Crystal	Space group	System	Theory	Remark	Barrier to splitting adsorbed NH3 in r2SCAN [eV]	Transition-state energy for splitting NH3 in r2SCAN [eV]	Energy of NH3's fragments side by side in r2SCAN [eV]
ZrCuSiP	P4/nmm	(112)-oriented surface	r²SCAN	on (112), nearest to Cu and Zr	0.93	-0.31	-1.44
LuFe2Si2	I4/mmm	(001)-oriented surface	r²SCAN	on (001), nearest to Lu and Si	0.67	-0.42	-1.18